Calculated properties

the aqueous cleavage of the Ge-N bond of GeF3-NHGe(OH)3 (a cluster model of the oxidised surface of a nitride of Ge) by OH⁻, 3 further explicit waters, etchant at 1 mol/L, associative path by r2SCAN-D4/SMD//B3LYP-D4 (remark: this method missed its lab check) => Gibbs free energy of the fifth transition state (Ge–N bond cleavage) relative to the separated reactants at 25 °C -109.6 kJ/mol, Gibbs free energy of the product complex relative to the separated reactants at 25 °C -133.0 kJ/mol
aqueous Si-O scission with OH⁻ as the etching species (SiF3-OSiH3 cluster for SiO2), 6 extra explicit H2O, [etchant] = 1 M, associative pathway by ωB97M-V/SMD//B3LYP-D4 (remark: this method missed its lab check) => Gibbs free energy of the fifth transition state (Si–O bond cleavage) relative to the separated reactants at 25 °C -38.7 kJ/mol, Gibbs free energy of the product complex relative to the separated reactants at 25 °C -67.8 kJ/mol